{"formula": "alpha-quartz SiO2", "sg": "P3221", "case": "B on Si's site next to C on Si's site", "xc": "HSE06 hybrid DFT", "remark": "the host may rearrange around B_Si–C_Si(+1); shallow levels aren't counted", "max. stable charge state [e]": 1}
{"formula": "wurtzite aluminium nitride", "sg": "P6₃mc", "case": "nitrogen-zirconium pair (Nᵢ–Zr_Al)", "xc": "HSE06 hybrid DFT", "remark": "shallow levels aren't counted", "max. stable charge state [e]": 2, "lowest stable charge state q_min [e]": -2}
{"formula": "zinc blende carborundum", "case": "vacancy-boron pair (Va_Si–B_Si)", "xc": "HSE06 hybrid DFT", "remark": "B_Si–v_Si(0) can rearrange into a lower defect; B_Si–v_Si can rearrange into a lower defect; shallow levels aren't counted", "max. stable charge state [e]": 0}
{"formula": "cubic Y2O3", "sg": "Ia-3", "case": "Al on Y's site", "xc": "HSE06 hybrid DFT", "remark": "shallow levels aren't counted", "max. stable charge state [e]": 2, "lowest stable charge state q_min [e]": -1}
{"formula": "diamond cubic elemental silicon", "case": "sulfur-arsenic pair (S_Si–As_Si)", "xc": "HSE06 hybrid DFT", "remark": "shallow levels aren't counted", "max. stable charge state [e]": 1, "lowest stable charge state q_min [e]": 0}
{"formula": "monoclinic hafnium dioxide", "case": "tantalum-for-hafnium substitution", "xc": "HSE06 hybrid DFT", "remark": "shallow levels aren't counted", "max. stable charge state [e]": 1, "lowest stable charge state q_min [e]": -1}
{"formula": "cubic gallium(III) arsenide", "case": "magnesium-gallium pair (Mg_Ga–Ga_As)", "xc": "HSE06 hybrid DFT", "remark": "shallow levels aren't counted", "max. stable charge state [e]": 3, "lowest stable charge state q_min [e]": -2}
{"formula": "rutile titania", "case": "vacancy-magnesium pair (Va_O–Mg_Ti)", "xc": "HSE06 hybrid DFT", "remark": "sensitive to the host's soft mode; the host may rearrange around Mg_Ti–v_O(+2); shallow levels aren't counted", "max. stable charge state [e]": 2}